Calculated properties

aqueous conversion of [Co(C6H15NO3)(H2O)2]²⁺ (distorted octahedral, quartet, ligand bound by 3 alcohol OH and 1 amine N, protonated at coordinated alcohol O ×3) to [Co(C6H15NO3)(H2O)5]²⁺ (octahedral, quartet, ligand bound by 1 alcohol O, protonated at alcohol O ×2 and amine N), balanced by liquid water; ligand, in any protonation state: triethanolamine by ωB97M-V/SMD//B3LYP-D4 with no outer waters (remark: not checked against measurements) → standard Gibbs energy change at 25 °C 45.6 kJ/mol
aqueous conversion of [Hg(NH2OH)(OH)(H2O)2]⁺ (distorted seesaw, singlet, ligand bound by 1 amine N, protonated at O on N) to [Hg(NH2OH)(OH)(H2O)]⁺ (T-shaped, singlet, ligand bound by 1 amine N, protonated at O on N), balanced by liquid water; ligand, in any protonation state: hydroxylamine by LC-ωPBE-D3(BJ)/SMD//B3LYP-D4 with no outer waters (remark: not checked against measurements) → standard Gibbs energy change at 25 °C -3.2 kJ/mol
aqueous conversion of [Sn(NO3)2(H2O)2] (roughly pentagonal pyramidal, singlet, ligand bound by 4 O) to [Sn(NO3)2(H2O)3] (square pyramidal, singlet, ligand bound by 2 O), balanced by liquid water; ligand, in any protonation state: nitrate by ωB97M-V/SMD//B3LYP-D4 with no outer waters (remark: not checked against measurements) → standard Gibbs energy change at 25 °C 11.2 kJ/mol
aqueous conversion of [Zr(C6H12NO3)(OH)(H2O)] (distorted octahedral, singlet, ligand bound by 3 alcohol O and 1 amine N) to [Zr(C6H12NO3)(OH)] (trigonal bipyramidal, singlet, ligand bound by 3 alcohol O and 1 amine N), balanced by liquid water; ligand, in any protonation state: triethanolamine by PBE0-D3(BJ)/SMD//B3LYP-D4 with no outer waters (remark: not checked against measurements) → standard Gibbs energy change at 25 °C -8.4 kJ/mol
the aqueous conversion of [Hg(C3H2O4)2(H2O)]²⁻ (distorted seesaw, singlet, ligand bound by 3 carboxyl O) to [Hg(C3H2O4)2]²⁻ (tetrahedral, singlet, ligand bound by 4 carboxyl O), balanced by liquid water; ligand, in any protonation state: malonate by LC-ωPBE-D3(BJ)/SMD//B3LYP-D4 with no outer waters (remark: not checked against measurements) → standard Gibbs energy change at 25 °C -2.9 kJ/mol
aqueous conversion of [Sn(C6H5O7)(OH)2(H2O)]⁻ (octahedral, singlet, ligand bound by 1 alcohol O and 2 carboxyl O, protonated at carboxyl O) to [Sn(C6H6O7)(OH)3(H2O)]⁻ (octahedral, singlet, ligand bound by 1 alcohol O and 1 carboxyl O, protonated at carboxyl O ×2), balanced by liquid water; ligand, in any protonation state: citrate by LC-ωPBE-D3(BJ)/SMD//B3LYP-D4 with no outer waters (remark: not checked against measurements) → standard Gibbs energy change at 25 °C 34.0 kJ/mol
aqueous conversion of [TeO(C2HO4)2(OH)3]⁻ (octahedral, singlet, ligand bound by 2 carboxyl O, protonated at carboxyl O ×2) to [Te(C2O4)2(OH)3]⁻ (octahedral, singlet, ligand bound by 3 carboxyl O), balanced by liquid water; ligand, in any protonation state: oxalate by ωB97M-V/SMD//B3LYP-D4 with no outer waters (remark: not checked against measurements) → standard Gibbs energy change at 25 °C 2.3 kJ/mol
aqueous conversion of [Hg(C2H3N3)2(H2O)3]²⁺ (distorted square pyramidal, singlet, ligand bound by 2 ring N, protonated at ring N ×2) to [Hg(C2H3N3)2(H2O)]²⁺ (T-shaped, singlet, ligand bound by 2 ring N, protonated at ring N ×2), balanced by liquid water; ligand, in any protonation state: 1,2,4-triazole by ωB97M-V/SMD//B3LYP-D4 with no outer waters (remark: not checked against measurements; a structure keeps a stray imaginary mode) → standard Gibbs energy change at 25 °C -7.2 kJ/mol
aqueous conversion of [Hf(C2H3O2)2(OH)3(H2O)]⁻ (pentagonal bipyramidal, singlet, ligand bound by 3 carboxyl O) to [Hf(C2H3O2)2(OH)3]⁻ (pentagonal bipyramidal, singlet, ligand bound by 4 carboxyl O), balanced by liquid water; ligand, in any protonation state: acetate by PBE0-D3(BJ)/SMD//B3LYP-D4 with no outer waters (remark: not checked against measurements) → standard Gibbs energy change at 25 °C -8.2 kJ/mol
aqueous conversion of [Ca(C10H12N2O8)(H2O)2]²⁻ (dodecahedral, singlet, ligand bound by 2 amine N and 4 carboxyl O) to [Ca(C10H12N2O8)(H2O)]²⁻ (pentagonal bipyramidal, singlet, ligand bound by 2 amine N and 4 carboxyl O), balanced by liquid water; ligand, in any protonation state: ethylenediaminetetraacetate by LC-ωPBE-D3(BJ)/SMD//B3LYP-D4 with no outer waters (remark: not checked against measurements) → standard Gibbs energy change at 25 °C -4.8 kJ/mol
the aqueous conversion of [WF4(H2O)2] (octahedral, triplet) to [WF4(H2O)3] (capped trigonal prismatic, triplet), balanced by liquid water by ωB97M-V/SMD//B3LYP-D4 with no outer waters (remark: not checked against measurements) → standard Gibbs energy change at 25 °C 41.7 kJ/mol
aqueous conversion of [Ce(C4H4O6)(OH)(H2O)4]⁺ (dodecahedral, singlet, ligand bound by 1 alcohol OH and 2 carboxyl O, protonated at alcohol O and coordinated alcohol O) to [Ce(C4H4O6)(OH)(H2O)4]⁺ (pentagonal bipyramidal, singlet, ligand bound by 1 alcohol O and 1 carboxyl O, protonated at alcohol O and carboxyl O), ligand, in any protonation state: L-tartrate by ωB97M-V/SMD//B3LYP-D4 with no outer waters (remark: not checked against measurements) → standard Gibbs energy change at 25 °C 9.1 kJ/mol
aqueous conversion of [BiBr(H2O)7]²⁺ (dodecahedral, singlet) to [BiBr(H2O)5]²⁺ (pentagonal pyramidal, singlet), balanced by liquid water by r2SCAN-D4/SMD//B3LYP-D4 with no outer waters (remark: not checked against measurements) → standard Gibbs energy change at 25 °C 15.2 kJ/mol
aqueous conversion of [TaO(C2H3O2)2(OH)2(H2O)]⁻ (distorted octahedral, singlet, ligand bound by 2 carboxyl O) to [TaO(C2H3O2)2(OH)2]⁻ (pentagonal bipyramidal, singlet, ligand bound by 4 carboxyl O), balanced by liquid water; ligand, in any protonation state: acetate by LC-ωPBE-D3(BJ)/SMD//B3LYP-D4 with no outer waters (remark: not checked against measurements) → standard Gibbs energy change at 25 °C 1.5 kJ/mol
aqueous conversion of [Ce(C3H3O4)(H2O)7]³⁺ (tricapped trigonal prismatic, singlet, ligand bound by 2 carboxyl O, protonated at carboxyl O) to [Ce(C3H4O4)(OH)(H2O)6]³⁺ (square antiprismatic, singlet, ligand bound by 1 carboxyl O, protonated at carboxyl O ×2), balanced by liquid water; ligand, in any protonation state: malonate by r2SCAN-D4/SMD//B3LYP-D4 with no outer waters (remark: not checked against measurements) → standard Gibbs energy change at 25 °C 11.6 kJ/mol
the aqueous conversion of [Fe(C4H4O6)(OH)(H2O)3]⁻ (distorted trigonal bipyramidal, quintet, ligand bound by 1 carboxyl O, protonated at alcohol O ×2) to [Fe(C4H4O6)(OH)(H2O)2]⁻ (octahedral, quintet, ligand bound by 2 alcohol OH and 1 carboxyl O, protonated at coordinated alcohol O ×2), balanced by liquid water; ligand, in any protonation state: L-tartrate by ωB97M-V/SMD//B3LYP-D4 with no outer waters (remark: not checked against measurements) → standard Gibbs energy change at 25 °C -1.8 kJ/mol
the aqueous conversion of [Sn(C2H7NO)(OH)(H2O)]⁺ (distorted seesaw, singlet, ligand bound by 1 alcohol OH and 1 amine N, protonated at coordinated alcohol O) to [Sn(C2H6NO)(H2O)2]⁺ (seesaw, singlet, ligand bound by 1 alcohol O and 1 amine N), balanced by liquid water; ligand, in any protonation state: ethanolamine by ωB97M-V/SMD//B3LYP-D4 with no outer waters (remark: not checked against measurements) → standard Gibbs energy change at 25 °C 4.1 kJ/mol
aqueous conversion of [HfF4(H2O)4] (dodecahedral, singlet) to [HfF4(H2O)2] (octahedral, singlet), balanced by liquid water by PBE0-D3(BJ)/SMD//B3LYP-D4 with no outer waters (remark: not checked against measurements) → standard Gibbs energy change at 25 °C -40.1 kJ/mol
the aqueous conversion of [Cd(C2H7NO)2(H2O)2]²⁺ (distorted octahedral, singlet, ligand bound by 2 alcohol OH and 2 amine N, protonated at coordinated alcohol O ×2) to [Cd(C2H7NO)2(H2O)3]²⁺ (octahedral, singlet, ligand bound by 1 alcohol OH and 2 amine N, protonated at alcohol O and coordinated alcohol O), balanced by liquid water; ligand, in any protonation state: ethanolamine by r2SCAN-D4/SMD//B3LYP-D4 with no outer waters (remark: not checked against measurements) → standard Gibbs energy change at 25 °C 10.2 kJ/mol
the aqueous conversion of [MoO2(C2HO4)(C2H2O4)(C2O4)]⁻ (distorted octahedral, singlet, ligand bound by 4 carboxyl O, protonated at carboxyl O ×3) to [MoO2(C2HO4)3(H2O)]⁻ (octahedral, singlet, ligand bound by 3 carboxyl O, protonated at carboxyl O ×3), balanced by liquid water; ligand, in any protonation state: oxalate by LC-ωPBE-D3(BJ)/SMD//B3LYP-D4 with no outer waters (remark: not checked against measurements) → standard Gibbs energy change at 25 °C 16.6 kJ/mol
aqueous conversion of [Mn(NH3)5(H2O)]³⁺ (octahedral, quintet) to [Mn(NH3)5]³⁺ (square pyramidal, quintet), balanced by liquid water by ωB97M-V/SMD//B3LYP-D4 with no outer waters (remark: not checked against measurements) → standard Gibbs energy change at 25 °C 26.2 kJ/mol
aqueous conversion of [Co(NH3)5(H2O)]²⁺ (octahedral, quartet) to [Co(NH3)5(H2O)]²⁺ (octahedral, doublet) by ωB97M-V/SMD//B3LYP-D4 with 12 explicit outer waters and a learned potential's vibrations (remark: not checked against measurements; unsure by about 10 kJ/mol) → standard Gibbs energy change at 25 °C 26.0 kJ/mol
aqueous conversion of [Cd(C2H5O7P2)(H2O)4]⁻ (octahedral, singlet, ligand bound by 2 phosphoryl O, protonated at alcohol O and phosphoryl O) to [Cd(C2H5O7P2)(H2O)3]⁻ (trigonal bipyramidal, singlet, ligand bound by 2 phosphoryl O, protonated at alcohol O and phosphoryl O), balanced by liquid water; ligand, in any protonation state: 1-hydroxyethane-1,1-diphosphonate by LC-ωPBE-D3(BJ)/SMD//B3LYP-D4 with no outer waters (remark: not checked against measurements) → standard Gibbs energy change at 25 °C 7.4 kJ/mol
aqueous conversion of [Te(C2HO4)(OH)3] (seesaw, singlet, ligand bound by 1 carboxyl O, protonated at carboxyl O) to [Te(C2O4)(OH)2] (seesaw, singlet, ligand bound by 2 carboxyl O), balanced by liquid water; ligand, in any protonation state: oxalate by LC-ωPBE-D3(BJ)/SMD//B3LYP-D4 with no outer waters (remark: not checked against measurements) → standard Gibbs energy change at 25 °C 1.3 kJ/mol
the aqueous conversion of [Hf(C2H4NO2)(OH)2(H2O)3]⁺ (pentagonal bipyramidal, singlet, ligand bound by 1 amine N and 1 carboxyl O) to [Hf(C2H5NO2)(OH)3(H2O)2]⁺ (octahedral, singlet, ligand bound by 1 carboxyl O, protonated at amine N), balanced by liquid water; ligand, in any protonation state: glycinate by ωB97M-V/SMD//B3LYP-D4 with no outer waters (remark: not checked against measurements) → standard Gibbs energy change at 25 °C 4.3 kJ/mol
aqueous conversion of [La(C6H5O7)(OH)(H2O)5]⁻ (square antiprismatic, singlet, ligand bound by 2 carboxyl O, protonated at alcohol O) to [La(C6H5O7)(OH)(H2O)4]⁻ (dodecahedral, singlet, ligand bound by 1 alcohol OH and 2 carboxyl O, protonated at coordinated alcohol O), balanced by liquid water; ligand, in any protonation state: citrate by r2SCAN-D4/SMD//B3LYP-D4 with no outer waters (remark: not checked against measurements) → standard Gibbs energy change at 25 °C -5.4 kJ/mol
aqueous conversion of [As(C3H3O4)2(OH)4]⁻ (octahedral, singlet, ligand bound by 2 carboxyl O, protonated at carboxyl O ×2) to [As(C3H2O4)2(OH)2]⁻ (octahedral, singlet, ligand bound by 4 carboxyl O), balanced by liquid water; ligand, in any protonation state: malonate by r2SCAN-D4/SMD//B3LYP-D4 with no outer waters (remark: not checked against measurements) → standard Gibbs energy change at 25 °C -19.4 kJ/mol
aqueous conversion of [Mg(C3H3O4)(H2O)4]⁺ (octahedral, singlet, ligand bound by 2 carboxyl O, protonated at carboxyl O) to [Mg(C3H3O4)(H2O)5]⁺ (octahedral, singlet, ligand bound by 1 carboxyl O, protonated at carboxyl O), balanced by liquid water; ligand, in any protonation state: malonate by ωB97M-V/SMD//B3LYP-D4 with 12 explicit outer waters and a learned potential's vibrations (remark: not checked against measurements; unsure by about 10 kJ/mol) → standard Gibbs energy change at 25 °C 11.0 kJ/mol
aqueous conversion of [Ti(C6H4O2)2(OH)(H2O)]⁻ (distorted octahedral, singlet, ligand bound by 4 phenolic O) to [Ti(C6H4O2)(C6H5O2)(OH)2(H2O)]⁻ (octahedral, singlet, ligand bound by 3 phenolic O, protonated at phenolic O), balanced by liquid water; ligand, in any protonation state: catecholate by r2SCAN-D4/SMD//B3LYP-D4 with no outer waters (remark: not checked against measurements) → standard Gibbs energy change at 25 °C 14.1 kJ/mol
aqueous conversion of [ZnBr2(H2O)2] (tetrahedral, singlet) to [ZnBr2(H2O)4] (octahedral, singlet), balanced by liquid water by ωB97M-V/SMD//B3LYP-D4 with 12 explicit outer waters and a learned potential's vibrations (remark: not checked against measurements; unsure by about 10 kJ/mol; a structure keeps a stray imaginary mode) → standard Gibbs energy change at 25 °C 22.0 kJ/mol
aqueous conversion of [Hf(C6H5O)(OH)3(H2O)2] (distorted octahedral, singlet, ligand bound by 1 phenolic O) to [Hf(C6H5O)(OH)3(H2O)] (trigonal bipyramidal, singlet, ligand bound by 1 phenolic O), balanced by liquid water; ligand, in any protonation state: phenolate by PBE0-D3(BJ)/SMD//B3LYP-D4 with no outer waters (remark: not checked against measurements) → standard Gibbs energy change at 25 °C 15.3 kJ/mol
aqueous conversion of [GaF3(OH)(H2O)]⁻ (trigonal bipyramidal, singlet) to [GaF3(OH)(H2O)2]⁻ (octahedral, singlet), balanced by liquid water by ωB97M-V/SMD//B3LYP-D4 with no outer waters (remark: not checked against measurements) → standard Gibbs energy change at 25 °C 22.3 kJ/mol